Calculated properties

## (112̄0) Li₄Mg₂AuGa surface (R3m, rhombohedral), thickness t = 6.9 Å
RPBE+D3 results
workfunction: 3.62 eV

## (100) hafnium silicon selenide surface (P4/nmm, tetragonal), thickness t = 7.1 Å
revPBE results
remark: doubtful: it includes the strain energy of another functional's geometry
γ_surf: 1.57 J/m^2